DFT results

| compound | space group | system | theory | remark | result |
|---|---|---|---|---|---|
| K2VI3F | #71 | - | PBEsol | - | density of states within about 0.2 eV of the Fermi level 0.383 states/eV per atom; spin polarisation near the Fermi level 100 %; largest spin moment on one atom 2.291 μB |
| Mg4CuZn | I422 | - | r²SCAN+D4 | doubtful | density of states within about 0.2 eV of the Fermi level 0.285 states/eV per atom |
| ZrNi5As | #123 | on the lattice of ZrPd5As | AM05 | - | density of states within about 0.2 eV of the Fermi level 0.600 states/eV per atom |
| VAl | Cmmm | - | LDA (VWN) | - | density of states within about 0.2 eV of the Fermi level 0.639 states/eV per atom; mean Fermi velocity 3.591 10⁵ m/s; Drude plasma energy (mean over directions) 4.638 eV; resistivity times mean free path, ρλ (mean over directions) 10.96 10⁻¹⁶ Ω m² |
| MnCo5Ni2 | #139 | on the lattice of MnCo5Pt2 | WC | - | density of states within about 0.2 eV of the Fermi level 1.154 states/eV per atom; spin polarisation near the Fermi level -64.93 %; largest spin moment on one atom 3.174 μB |
| Ga5N2P2As | #160 | - | r²SCAN+SOC | - | density of states within about 0.2 eV of the Fermi level 0.049 states/eV per atom |
| Mo2Si | #129 | - | r²SCAN+SOC | - | density of states within about 0.2 eV of the Fermi level 0.681 states/eV per atom |
| BaSrPtGe | #160 | - | PBEsol | - | density of states within about 0.2 eV of the Fermi level 0.644 states/eV per atom; mean Fermi velocity 2.734 10⁵ m/s; shear modulus (Hill average) 8.74 GPa; Young's modulus (Hill average) 23.09 GPa; elastic constant C11 66.72 GPa; elastic constant C12 28.48 GPa |
| SrZn3Al4 | #123 | - | PBEsol | - | density of states within about 0.2 eV of the Fermi level 0.319 states/eV per atom; shear modulus (Hill average) 41.58 GPa; Young's modulus (Hill average) 103.6 GPa; elastic constant C11 116.4 GPa; elastic constant C12 38.07 GPa; elastic constant C13 45.30 GPa |
| Sr2RuGa | #160 | at 1.5 GPa | HSE06 | - | density of states within about 0.2 eV of the Fermi level 0.655 states/eV per atom; mean Fermi velocity 4.592 10⁵ m/s |
| AgMnSe2 | #122 | - | r²SCAN | not the ground state | density of states within about 0.2 eV of the Fermi level 0.910 states/eV per atom; largest spin moment on one atom 4.078 μB |
| Zr2Ru3In | #123 | - | LDA | - | density of states within about 0.2 eV of the Fermi level 0.414 states/eV per atom |
| Pt4SiGe3 | #25 | on the lattice of Sn4SiGe3 | LDA | - | density of states within about 0.2 eV of the Fermi level 0.859 states/eV per atom |
| LuAu2In2 | #139 | on the lattice of LaAu2In2 | r²SCAN | - | density of states within about 0.2 eV of the Fermi level 0.442 states/eV per atom; Drude plasma energy (mean over directions) 6.007 eV; Drude plasma energy (in the basal plane) 6.121 eV; Drude plasma energy (along c) 5.772 eV; resistivity times mean free path, ρλ (mean over directions) 12.36 10⁻¹⁶ Ω m²; resistivity times mean free path, ρλ (in the basal plane) 11.83 10⁻¹⁶ Ω m² |
| Ti2CuGe | #123 | +0.5% biaxial strain in the (001) plane | r²SCAN | - | density of states within about 0.2 eV of the Fermi level 0.923 states/eV per atom; mean Fermi velocity 2.637 10⁵ m/s; energy relative to the unstrained cell 0.327 meV/atom; mean in-plane stress, positive in tension 0.609 GPa |
| TaMn | Pm-3m | - | PBEsol | - | density of states within about 0.2 eV of the Fermi level 0.270 states/eV per atom; mean Fermi velocity 6.491 10⁵ m/s |
| HfNbGaC | #164 | - | HSE06 | - | density of states within about 0.2 eV of the Fermi level 0.230 states/eV per atom |
| ZnPdAu6 | #139 | - | PBEsol | doubtful | density of states within about 0.2 eV of the Fermi level 0.323 states/eV per atom |
| TiIr2In | #139 | - | HISS | - | density of states within about 0.2 eV of the Fermi level 0.203 states/eV per atom; mean Fermi velocity 9.268 10⁵ m/s |
| TaCuGaAl | #47 | - | r²SCAN | - | density of states within about 0.2 eV of the Fermi level 0.222 states/eV per atom; mean Fermi velocity 7.229 10⁵ m/s; Drude plasma energy (mean over directions) 5.197 eV; resistivity times mean free path, ρλ (mean over directions) 16.35 10⁻¹⁶ Ω m² |
| Zn4SSe2Te | #123 | - | BEEF-vdW | - | density of states within about 0.2 eV of the Fermi level 0.318 states/eV per atom |
| TaV3P2 | #107 | - | LDA | - | density of states within about 0.2 eV of the Fermi level 0.840 states/eV per atom |
| Nb3Ti2Mo4 | P-3m1 | - | MS-PBEl | doubtful | density of states within about 0.2 eV of the Fermi level 1.020 states/eV per atom |
| LaYGaAl | #216 | - | LDA | - | density of states within about 0.2 eV of the Fermi level 0.402 states/eV per atom; mean Fermi velocity 4.609 10⁵ m/s |